DFT results

Within hybrid DFT (HSE06), Si-site Zr paired with Si-site Ge in α-quartz SiO2 (total magnetic moment 0 μB for q = 0 and 1 μB for q = -1) (remark: the same atoms are lower as another defect; the pair isn't bound at some charges; such values missed their lab check) is found to have a relaxation energy (charge 0, from the geometry of charge -1) of 3.12 eV. Within HISS, Hf-site Lu paired with Hf-site Lu in baddeleyite-type HfO2 (spin-polarized, total moment 1 μB at charge state -1 and 0 μB at charge state -2, not the lowest-energy structure but a metastable one at charge state -1) (remark: one charge is never the lowest (negative U); the pair isn't bound at some charges; from an extrapolated curve; such values missed their lab check) is found to have a relaxation energy (charge -1, from the geometry of charge -2) of 1.31 eV and a Huang Rhys factor (charge -1, from the geometry of charge -2) of 44.